Computed values

(2×1)-reconstructed Si(100) carrying one H on every dimer atom, etch step (*Ge)2(*SiH)SiH + HCl(g) → (*Ge)2SiHCl + *SiH2 (HCl breaking the Si-Si dimer bond; Ge in place of two of the site's Si neighbours), 1.18 nm² cell | transition-state theory on RPBE//r²SCAN+rVV10 (remark: r2SCAN+rVV10 missed its lab check on barriers) | log10 of the reaction rate per free site (s⁻¹) from the gas at 1 Torr and 25 °C: -23.3 | log10 of the reaction rate per free site (s⁻¹) from the gas at 1 Torr and 250 °C: -11.9 | log10 of the reaction rate per free site (s⁻¹) from the gas at 1 Torr and 600 °C: -5.8